Simulation summary

Task: estimate the HSE06+D3(BJ) result for a neutral Sn interstitial in ZrTi2SnS8 (space group P2/m) (24-atom cell, from the pure elements) (remark: doubtful: it includes the strain energy of another functional's geometry).
Answer: defect formation energy 0.42 eV

Task: estimate the DFT (PBEsol) result for neutral Se_Cd in Pb₂CdSnSe₄ (space group P2/m) (vs. pure elements, 32 atoms/cell) (remark: doubtful).
Answer: defect formation energy 1.87 eV

Task: estimate the DFT (r2SCAN) result for neutral Ga_As (site 3 of 6) in In₆GaPAs₆ (space group P1) (vs. pure elements, 42 atoms/cell) (remark: doubtful).
Answer: defect formation energy 2.13 eV

Q: What does hybrid DFT (HSE06) give for neutral Co_Zr (14-fold site) in Zr₆CoSn₂ (space group P6̄2m) (vs. pure elements, 27 atoms/cell) (remark: doubtful: it includes the strain energy of another functional's geometry)?
A: The defect formation energy is -0.04 eV.

Task: estimate the PET-OMat-S (machine-learned potential) result for neutral V_Pu in PuTe₂ (space group P4/nmm) (24-atom cell, Te-rich growth conditions).
Answer: defect formation energy 0.23 eV

Task: estimate the DFT (PBEsol) result for neutral V_Ga in Ti₆Ga₂N (space group P4/mmm) (vs. pure elements, 36 atoms/cell).
Answer: defect formation energy 3.51 eV

Task: estimate the DFT (r2SCAN) result for a neutral Ba vacancy (site 2 of 2) in KBa2TlI6 (space group R3) (30-atom cell, from the pure elements).
Answer: defect formation energy 6.95 eV

Q: What does BEEF-vdW give for neutral V_O (site 2 of 2) in La₂IrRhP₂O₂ (space group P4̄m2) (vs. pure elements, 32 atoms/cell) (remark: doubtful: it includes the strain energy of another functional's geometry)?
A: The defect formation energy is 5.25 eV.

Task: estimate the hybrid DFT (HSE06) result for neutral Cdᵢ in orthorhombic Cd₂SnO₄ (vs. pure elements, 28 atoms/cell) (remark: doubtful: it includes the strain energy of another functional's geometry).
Answer: defect formation energy 5.14 eV

Task: estimate the optB88-vdW result for neutral Ge_Zn (4-fold site) in Zn₂GeSiN₄ (space group Pm) (vs. pure elements, 32 atoms/cell) (remark: doubtful: it includes the strain energy of another functional's geometry).
Answer: defect formation energy 2.59 eV

Task: estimate the r2SCAN+rVV10 result for a neutral N interstitial in Ag7Al (space group P-1) (24-atom cell, Ag-rich).
Answer: defect formation energy 1.70 eV

Task: estimate the MACE-MPA-0 (machine-learned potential) result for neutral Liᵢ in BaSrGa₄O₈ (space group P3̄1m) (vs. pure elements, 42 atoms/cell).
Answer: defect formation energy -0.84 eV

Task: estimate the TPSS result for a neutral Cl interstitial in YbBi2O4Cl (space group P4/mmm) (32-atom cell, from the pure elements) (remark: doubtful: it includes the strain energy of another functional's geometry).
Answer: defect formation energy 2.14 eV

Task: estimate the DFT (PBEsol) result for a neutral F vacancy (site 2 of 2) in CsPd2F5 (space group C2/c) (32-atom cell, from the pure elements).
Answer: defect formation energy 2.64 eV

Task: estimate the optB86b-vdW result for neutral Bᵢ in Zr₆CoAs₂ (space group P31m) (vs. pure elements, 27 atoms/cell) (remark: doubtful: it includes the strain energy of another functional's geometry).
Answer: defect formation energy 0.00 eV

Task: estimate the DFT (r2SCAN) result for neutral V_Ti in TiAu₂Sn (space group P4/mmm) (vs. pure elements, 32 atoms/cell).
Answer: defect formation energy 1.05 eV

Q: What does N12 give for neutral Cu_Al in RhPdCuAl (space group F4̄3m) (vs. pure elements, 32 atoms/cell)?
A: The defect formation energy is 2.43 eV.

Q: What does SevenNet-l3i5 (machine-learned potential) give for neutral Nᵢ in CaYTeSe (space group R3m) (vs. pure elements, 28 atoms/cell)?
A: The defect formation energy is -1.88 eV.

Q: What does r2SCAN+D3(BJ)+SOC give for a neutral W vacancy (next to 4 Mo and 4 W) in NbW3Mo2 (space group P4/mmm) (24-atom cell, from the pure elements) (remark: doubtful: it includes the strain energy of another functional's geometry)?
A: The defect formation energy is 4.57 eV.

Task: estimate the DFT (PBEsol) result for neutral V_Pt in CoPtNiSi₆ (space group P3m1) (vs. pure elements, 36 atoms/cell).
Answer: defect formation energy 3.01 eV

Task: estimate the DFT (LDA) result for neutral Ir_Co in ScIrCoB₂ (space group I4̄m2) (vs. pure elements, 25 atoms/cell) (remark: doubtful: it includes the strain energy of another functional's geometry).
Answer: defect formation energy 0.03 eV

Q: What does PET-OMat-S (machine-learned potential) give for neutral V_Ni (site 2 of 4) in Ca₃LaNi₈ (space group R3m) (vs. pure elements, 36 atoms/cell)?
A: The defect formation energy is 1.46 eV.

Q: What does DFT (PBEsol) give for neutral V_Zn (site 4 of 6) in MgZn₆S₇ (space group R3m) (vs. pure elements, 42 atoms/cell) (remark: doubtful)?
A: The defect formation energy is 4.21 eV.

Q: What does hybrid DFT (HSE06) give for neutral Bᵢ in NbPdCu₄ (space group F4̄3m) (vs. pure elements, 24 atoms/cell) (remark: doubtful: it includes the strain energy of another functional's geometry)?
A: The defect formation energy is 1.46 eV.

Q: What does DFT (LDA) give for a neutral S vacancy in GaAlSeS (space group P-3m1) (32-atom cell, from the pure elements) (remark: doubtful: the cell, or its vacuum, may be too small for this result)?
A: The defect formation energy is 3.01 eV.

Q: What does r2SCAN+SOC give for neutral Ga_N in Sc₇Ga₃N₂ (space group Cmmm) (vs. pure elements, 24 atoms/cell) (remark: doubtful: it includes the strain energy of another functional's geometry)?
A: The defect formation energy is 6.26 eV.

Task: estimate the DFT (r2SCAN) result for neutral V_O (site 1 of 2) in BaMoO₃ (space group P6₃/mmc) (vs. pure elements, 40 atoms/cell).
Answer: defect formation energy 6.08 eV

Task: estimate the hybrid DFT (HSE06) result for a neutral Ca vacancy in CaRuGa2 (space group R-3m) (32-atom cell, from the pure elements) (remark: doubtful: it includes the strain energy of another functional's geometry).
Answer: defect formation energy 3.07 eV

Task: estimate the DFT (LDA) result for neutral V_Ag in Mg₂Au₉Ag (space group P4/mmm) (vs. pure elements, 48 atoms/cell) (remark: doubtful: it includes the strain energy of another functional's geometry).
Answer: defect formation energy 1.50 eV

Task: estimate the hybrid DFT (HSE06) result for neutral V_Pd in Pd₆AuIn₈ (space group R3̄) (vs. pure elements, 30 atoms/cell) (remark: doubtful: it includes the strain energy of another functional's geometry).
Answer: defect formation energy 1.70 eV

Q: What does DFT (r2SCAN) give for neutral V_Ni in Ir₃NiB₃ (space group R3̄) (vs. pure elements, 28 atoms/cell)?
A: The defect formation energy is 1.61 eV.

Task: estimate the DFT (PBEsol) result for neutral Pt_Pd in PtPdIn (space group C2/m) (vs. pure elements, 36 atoms/cell).
Answer: defect formation energy 0.21 eV